| Compound | System | Theory | Remark | Result |
|---|---|---|---|---|
| amorphous In-Ga-Zn-O (In:Ga:Zn = 1:4:1) | O atom (bonded to 3 Ga and 1 Zn; 3.21 Å from the defect) at an O vacancy holding two H (charge +2; as one H on metal and a hydroxyl; the missing O was bonded to 1 In and 2 Ga; nearest metals Ga at 1.6 Å, Ga at 2.0 Å, In at 2.6 Å, Ga at 3.2 Å and Ga at 3.3 Å) | DFT-r2SCAN | not checked against measurements; a learned potential made the glass; without the cell's charged background, about 0.2 eV higher per unit of positive charge; with the core hole its sign may differ | O 1s XPS binding energy shift (initial-state approximation) referenced to the mean of all O sites in the defect-free film 0.39 eV; initial-state O 1s core-level shift (CLS) from the same atom's binding energy in the pristine structure -0.01 eV |
| a-InGaZnO4 at a low density of 4.75 g/cm³ | In atom (bonded to 5 O at 2.12 to 2.24 Å), quenched structure 7, no defects | LAK on r²SCAN geometries | such values missed their lab check, which had only other elements; a learned potential made the glass | quadrupole coupling constant C_Q of ¹¹⁵In -145 MHz |